First-principles data

1. Pd5Te (110) surface (C2/m), 9.2 Å film: HSE06 (remark: doubtful: it includes the strain energy of another functional's geometry) surface energy 1.03 J m⁻²
2. SrLaRh2N2 (P-4m2), neutral N interstitial, 24-atom cell: vdW-DF-cx D(E) averaged from about 0.4 eV below to about 0.4 eV above EF 0.468 states/eV per atom
3. TaNb2 (I4/mmm), (001) surface, 4.9 Å film: MS-PBEl WF 3.51 eV
4. AgSnF6 (P-1), neutral F vacancy (site 3 of 3), 32-atom cell: r²SCAN D(E) averaged from about 0.4 eV below to about 0.4 eV above EF 0.420 states/eV per atom
5. Mg3La3Pd2In (P-62m): MS-B86bl (remark: doubtful: it includes the strain energy of another functional's geometry) E_f -0.55 eV per atom
6. HgO (C2/c), Au substituting for Hg, 1 in 18: r2SCAN+D3(BJ) calculated largest gap near EF 1.154 eV, calculated energy of the lowest unoccupied state relative to the highest occupied state 0.000 eV; vs experiment: undoped HgO (montroydite, Pnma): band gap = 1.9 eV
7. Ca4PBr5 (010) surface (C2/m), 4.2 Å film: LDA (remark: doubtful: it includes the strain energy of another functional's geometry) surface energy 0.46 J m⁻²
8. Ag3PSe4 (Pmn2_1), substitutional Ge on the Ag site (site 2 of 2), 1 in 12: r²SCAN substitution energy E_sub 1.18 eV
9. Sr2CaNbO6 (P21/c), neutral Sr-on-Ca antisite, 40-atom cell: r2SCAN-L D(E) averaged from about 0.4 eV below to about 0.4 eV above EF 0.982 states/eV per atom
10. Sc3AsTe3 (010) surface (P2_1/m), 9.9 Å film: LDA calculated direct band gap 0.160 eV
11. BaMnO3 (R3m), neutral Mn vacancy (site 3 of 3), 30-atom cell: optB88-vdW cell spin magnetic moment 5 Bohr magnetons, maximum site-projected spin moment 2.471 Bohr magnetons
12. Pb7S2Se3Te2 (P-1), substitutional I on the Se site (site 1 of 2), 1 in 6: N12 (remark: doubtful: it includes the strain energy of another functional's geometry) substitution energy E_sub 0.59 eV
13. Ag8Cu (0001) surface (R-3), 13.8 Å film: HSE06 calculated bandgap 0.00 eV
14. Sc6Se5S (C2/m), neutral Sc vacancy (site 2 of 2), 36-atom cell: HSE06 D(E) averaged from about 0.4 eV below to about 0.4 eV above EF 0.303 states/eV per atom
15. CaLaNiCu (Amm2): HSEsol calculated bandgap 0.00 eV
16. Hf2NiGeSi (C2/m), (010) surface, 5.8 Å film: PET-OMat-S (machine-learned potential) surface energy 2.04 J m⁻²